{"formula": "wurtzite Zn0.67Mg0.33O with Ca on 8.33% of the cation sites", "case": "stress-free, one quasi-random Zn28Mg16Ca4O48 cell, uniform polarization reversal through the layered hexagonal structure", "xc": "PBEsol", "remark": "not checked against measurements", "ferroelectric switching barrier [meV per formula unit]": 46.7, "energy of the switched state relative to the initial state, with the dopant sites unchanged [meV per formula unit]": 0.0, "spontaneous polarisation along c, taken as half the switched charge [μC/cm2]": 77.9}
{"formula": "GaAs", "case": "pair made of antisite gallium on the arsenic sublattice and arsenic-site sulfur, charge +1, spin 1, about Cs symmetry, nucleus: Ga with 3 As at 2.43 to 2.47 Å and 1 Ga at 2.52 Å, 2.52 Å from the atom with the most spin, mean of 2 alike", "xc": "PBEsol on HSE06 geometries", "remark": "the ground state is unsure", "spin density integrated over the atom's Voronoi cell [electrons]": 0.147}
{"formula": "bare p(2×2) buckled-dimer (100) surface of germanium modified by adding 6.3 bromine atoms per square nanometer", "case": "recoil ejection of Br from the surface, momentum imparted along the outward normal to the topmost atom, Br, held to the surface by 1 Br-Ge bond, 1.28 nm² surface cell at 0 K", "xc": "r2SCAN+rVV10 on r2SCAN geometries", "remark": "the same calculation in r2SCAN missed its lab check on differences between elements' cohesive energies", "single-point removal energy of neutral Br with no geometry optimization [eV]": 3.29}
{"formula": "an adlayer of OH on Al-terminated NiAl(100)", "case": "1.0 nm² cell", "xc": "optB88-vdW//rev-vdW-DF2", "remark": "not checked against measurements; the surface itself rearranges", "average formation energy per adsorbate at a coverage of 13.1 nm⁻², relative to gas-phase H2O and H2 [eV]": -1.82, "average formation energy per adsorbate at a coverage of 17.1 nm⁻², relative to gas-phase H2O and H2 [eV]": -1.49}
{"formula": "Sn-alloyed polar Pca2₁ ZrO2 with Sn on 6.25% of cation sites", "case": "(111) layer under equibiaxial strain of -2%, one Zr30Sn2O64 special quasi-random cell, domain-wall-free polarization reversal through the tetragonal phase", "xc": "HSE06 on r2SCAN+rVV10 geometries", "calculated E_gap (at the transition state) [eV]": 5.54}
{"formula": "amorphous indium gallium oxide with an atomic In:Ga ratio of 1:5", "case": "Ga atom (bonded to 4 O at 1.83 to 1.88 Å), quenched structure 7, no defects", "xc": "LAK on r2SCAN geometries", "remark": "such values missed their lab check; a learned potential made the glass; the sign means little, as η is near 1", "quadrupole interaction constant C_Q of the ⁷¹Ga nucleus [MHz]": -7.6}
{"formula": "Al(CH2CHCH2)I* → AlI* + CH2CHCH2* on Al-terminated Ni2Al3(10-11)", "xc": "RPBE//rev-vdW-DF2", "remark": "this method puts whole depositions too far uphill", "ΔE_rxn (species adsorbed separately) [eV]": -0.54}
{"formula": "amorphous Ga-Zn oxide (Ga:Zn = 5:1)", "case": "O atom (neighbours Ga at 1.89 Å (which has 5 O), Ga at 1.96 Å (6 O), Ga at 1.98 Å (5 O), Ga at 2.04 Å (5 O)), defect-free, quenched sample 8, 1 eV broadening, energy scale calibrated to ZnO's measured peak", "xc": "r2SCAN with a full core hole", "remark": "such values missed their lab check; a learned potential made the glass", "O K-edge onset energy (σ = 0.25 Mb) [eV]": 533.32, "O K-edge absorption centroid position in the 528–548 eV window [eV]": 539.43, "energy of the 1st of 2 peaks in the oxygen K-edge X-ray absorption spectrum [eV]": 535.2, "O K-edge NEXAFS peak energy (2nd peak out of 2) [eV]": 539.8}
{"formula": "reaction HfHCp(NH)Cl* → HfHCp(NH)* + Cl* on Hf/N-terminated HfN(100)", "xc": "harmonic transition-state theory on r2SCAN+rVV10//rev-vdW-DF2", "remark": "the same calculation in rev-vdW-DF2 missed its lab check on barriers", "log10 of the rate constant of the forward reaction in s⁻¹ at 200 °C": 9.8, "log10 of the rate constant of the forward reaction in s⁻¹ at 300 °C": 10.3, "log10 of the rate constant of the forward reaction in s⁻¹ at 400 °C": 10.6, "log10 of the backward rate constant in site⁻¹ s⁻¹ at 300 °C and unit coverages": 9.1}
{"formula": "alpha-Al2O3", "case": "aluminum-site tantalum, spin-polarized, total moment 2 μB at charge state 0 and 3 μB at charge state -1", "xc": "HISS", "mass-weighted lattice relaxation ΔQ between the 0 and -1 charge states [amu^½ Å]": 1.06, "maximum ionic displacement between the 0 and -1 charge states [Å]": 0.08}
{"formula": "P out-diffusion at Si-terminated TaSi2(10-12)", "case": "phosphorus at 1.0 atoms/nm², resurfacing from the most favorable site at most 2.15 Å deep to the most favorable surface site", "xc": "rev-vdW-DF2", "remark": "not checked against measurements; a host atom moved far off its site; metastable, as a structure with a displaced host atom lies over 1 eV lower; rough, as the saddle is mainly a motion of other atoms", "ZPE correction to the activation energy [eV]": -0.02, "pre-exp. factor (300 °C) [s⁻¹]": 6.3e+12}
{"formula": "exchange reaction Ti(CH3)Cl3(g) + Al(C2H5)3(g) → Ti(C2H5)(CH3)Cl2(g) + Al(C2H5)2Cl(g)", "xc": "ωB97M-V//ωB97X-D3(BJ)", "remark": "not checked against measurements; DFT didn't confirm the whole path; a lower saddle may exist", "singlet TS enthalpy at 298 K with respect to the isolated reactants (step 1 of 2) [kJ/mol]": -26.2}